First-principles data

When bis(ethylcyclopentadienyl)ruthenium adsorbed on a full inhibitor layer of trimethoxy(phenyl)silane (bound by SiPh(OMe)3 + H* → SiC8H11O2* + CH4O; 2.1 per nm²) on non-crystalline SiO2 with 4.1 surface OH groups per square nanometer (cell footprint 1.45 nm²) is calculated with rev-vdW-DF2//r²SCAN+rVV10 (remark: not checked against measurements; one patch of a glass that a learned potential made; the slab has a lower form), the non-dissociative adsorption energy (negative if bound) is -0.62 eV.
When TiCl4 adsorbed on W (110), bare (cell footprint 1.13 nm²) is calculated with optB88-vdW//r²SCAN+rVV10 (remark: not checked against measurements), the non-dissociative adsorption energy (negative if bound) is -3.31 eV.
When Mo(CO)6 adsorbed on a full inhibitor layer of isopropanol (bound by iPrOH → C3H7O* + ½ H2; 3.9 per nm²), less one molecule per cell, on Mo (110), bare (cell footprint 1.54 nm²) is calculated with rev-vdW-DF2//r²SCAN+rVV10 (remark: not checked against measurements), the non-dissociative adsorption energy (negative if bound) is -0.38 eV.
When (cyclopentadienyl)tris(dimethylamido)hafnium adsorbed on a full inhibitor layer of acetic acid (bound by AcOH + NH2* → C2H3O2* + NH3; 4.3 per nm²) on amorphous Si3N4 with 4.3 NH2 and 4.3 NH per nm² (1.16 nm² cell) is calculated with rev-vdW-DF2//r²SCAN+rVV10 (remark: not checked against measurements; one patch of a glass that a learned potential made; the slab has a lower form), the non-dissociative adsorption energy (negative if bound) is -0.77 eV.
When trichloro(cyclopentadienyl)hafnium adsorbed on a full inhibitor layer of bis(dimethylamino)dimethylsilane (bound by SiMe2(NMe2)2 → SiC6H17N2* + ½ H2; 1.9 per nm²) on Ru (0001), bare (cell footprint 1.57 nm²) is calculated with r²SCAN+rVV10 (remark: not checked against measurements), the non-dissociative adsorption energy (negative if bound) is -0.60 eV.
When trichloro(cyclopentadienyl)hafnium adsorbed on a full inhibitor layer of butanethiol (bound by BuSH → C4H9S* + ½ H2; 6.1 per nm²) on Cu (111), bare (cell footprint 1.48 nm²) is calculated with r²SCAN+rVV10 (remark: not checked against measurements), the non-dissociative adsorption energy (negative if bound) is -0.36 eV.
We ran rev-vdW-DF2//r²SCAN+rVV10 on GaCl3 adsorbed on bare TiN(100) (1.16 nm² cell) (remark: not checked against measurements; the adsorbed molecule has a nearly broken bond) and found that its non-dissociative adsorption energy (negative if bound) is -3.25 eV.
When tricarbonyl(trimethylenemethane)ruthenium adsorbed on a full inhibitor layer of 3-hexyne (bound by hexyne + H* → C6H11*; 2.5 per nm²) on non-crystalline HfO2 with 6.7 surface OH groups per square nanometer (cell footprint 1.19 nm²) is calculated with HSE06-D3(BJ)//r²SCAN+rVV10 (remark: not checked against measurements; one patch of a glass that a learned potential made), the non-dissociative adsorption energy (negative if bound) is -0.60 eV.
We ran ωB97M-V//r²SCAN+rVV10 on bis(tert-butylimido)bis(dimethylamido)molybdenum adsorbed on a full inhibitor layer of ethanol (bound by EtOH + OH* → C2H5O* + H2O; 5.4 per nm²) on non-crystalline Al2O3 with 7.2 surface OH groups per square nanometer (cell footprint 1.11 nm²) (remark: not checked against measurements; crowded by its periodic images; one patch of a glass that a learned potential made; the slab has a lower form) and found that its non-dissociative adsorption energy (negative if bound) is -0.96 eV.